formula, space group, system, method, remark, result
Pb2TiNbO6, P4/mmm, -, rMS-RPBEl, -, electronic density of states near the Fermi level (within about 0.4 eV) 0.280 states/eV per atom
ScIrGa, Pnma, "Pb on the Ga site, 1 in every 8 substituted", DFT (PBEsol), -, electronic density of states near the Fermi level (within about 0.4 eV) 0.515 states/eV per atom
La2PdGe2, C2/m, "neutral Ge-on-Pd antisite, 30-atom cell", hybrid DFT (HSE06), -, electronic density of states near the Fermi level (within about 0.4 eV) 0.444 states/eV per atom
VRh2Ga, P4/mmm, -, AM05, -, electronic density of states near the Fermi level (within about 0.4 eV) 0.677 states/eV per atom
MnCo2Sn, Fm-3m, "Cr on the Mn site, 1 in every 8 substituted", DFT (PBEsol), -, electronic density of states near the Fermi level (within about 0.4 eV) 0.487 states/eV per atom; spin polarization P close to the Fermi level 55.06 %; total magnetization of the cell 39.09 μB; maximum spin magnetic moment on a single atom 3.157 μB
PuCu2Si2, I4/mmm, -, hybrid DFT (HSE06), not the ground state, electronic density of states near the Fermi level (within about 0.4 eV) 0.205 states/eV per atom; spin polarization P close to the Fermi level 5.64 %; maximum spin magnetic moment on a single atom 4.753 μB
Zr3O, P6_322, "Zn on the Zr site, 1 in every 18 substituted", DFT (r2SCAN), -, electronic density of states near the Fermi level (within about 0.4 eV) 0.624 states/eV per atom
Zr2VCo3, R-3m, "neutral vanadium on the Zr site, periodic cell with 24 atoms", DFT-LDA, -, electronic density of states near the Fermi level (within about 0.4 eV) 1.100 states/eV per atom; spin polarization P close to the Fermi level 1.23 %; total magnetization of the cell 0.881 μB; maximum spin magnetic moment on a single atom 0.598 μB
Zr5AlSn3, P6_3/mcm, "Si on the Al site, 1 in every 4 substituted", DFT (r2SCAN), -, electronic density of states near the Fermi level (within about 0.4 eV) 0.609 states/eV per atom
L12 Pt3Al, -, "Si on the Pt site, 8.33% Si-doped", DFT-LDA, -, electronic density of states near the Fermi level (within about 0.4 eV) 0.252 states/eV per atom
AuAgIn, I4mm, -, HSE03, -, electronic density of states near the Fermi level (within about 0.4 eV) 0.293 states/eV per atom
Ti6RuSi11, P1, small pair separation, MS-PBEl, -, electronic density of states near the Fermi level (within about 0.4 eV) 0.459 states/eV per atom
LaMnAl11, P-1, -, optB88-vdW, -, electronic density of states near the Fermi level (within about 0.4 eV) 0.478 states/eV per atom
Sc4AgCu2Ga, R-3m, -, DFT (r2SCAN), -, electronic density of states near the Fermi level (within about 0.4 eV) 0.716 states/eV per atom
Y6AuAg5, P2/m, -, hybrid DFT (HSE06), -, electronic density of states near the Fermi level (within about 0.4 eV) 0.533 states/eV per atom
Sc5Ga3, C2/m, "In substituting for Ga (site 2 of 2), 1 in 12", DFT (r2SCAN), -, electronic density of states near the Fermi level (within about 0.4 eV) 0.827 states/eV per atom